Computed values

1. La6Cu5Au [Immm, No. 71]: r2SCAN spectral reflectance R(λ) at 450 nm 48 %, spectral reflectance R(λ) at 550 nm 53 %, spectral reflectance R(λ) at 633 nm 51 %, spectral reflectance R(λ) at 650 nm 52 %
2. IrPtGe2 [P21/m, No. 11]: r2SCAN calculated band-gap energy (incl. SOC) 0.00 eV
3. KLiFe2Cl8 [C2/m]: r2SCAN+U+rVV10 average electron effective mass 35.00 m₀
4. C10H8BiCl3N2 [P-1]: r2SCAN+rVV10 splitting of the top two valence bands 0.05 eV
5. Ce2Pt2Pb [P4/mbm, No. 127]: r2SCAN electron occupation of the 5d subshell per cerium atom 2.2, mean energy of the filled cerium 5d states measured from the Fermi level -2.87 eV, electron occupation of the 4f subshell per cerium atom 1.2, mean energy of the filled cerium 4f states measured from the Fermi level -0.53 eV, electron occupation of the 5d subshell per platinum atom 8.9, mean energy of the filled platinum 5d states measured from the Fermi level -3.41 eV
6. Fe6O7F5 [C2]: r2SCAN+U Fe–O nearest-neighbor distance 1.85 Å, Fe–F nearest-neighbor distance 1.98 Å
7. LaY2Ni [P4/mmm, No. 123]: r2SCAN ηQ(Ni) 0.00, size of the Ni NMR quadrupolar coupling CQ 6.93 MHz, max. NQR freq. (Ni) 3.47 MHz
8. Sc3Hf2 [C2/c, No. 15]: r2SCAN spin-orbit-corrected cohesive energy E_coh 4.78 eV/atom
9. TaW14Mo [Cmmm, No. 65]: r2SCAN ρλ along the worst axis 10.5 ×10⁻¹⁶ Ω m²
10. MnNiPtZn [I-4m2, No. 119]: r2SCAN spectral reflectance R(λ) at 450 nm 63 %, spectral reflectance R(λ) at 550 nm 65 %, spectral reflectance R(λ) at 633 nm 65 %, spectral reflectance R(λ) at 650 nm 65 %
11. K3YSi2O7 [P63/mmc]: r2SCAN electron occupation of the 2p subshell per oxygen atom 5.2, centre of gravity of the occupied O 2p states with respect to the top of the valence band -2.13 eV
12. Gd2Ag [I4/mmm, No. 139]: r2SCAN real permittivity ε′ at 633 nm 0.95, absorptive part ε2 of the complex permittivity for 633 nm light 18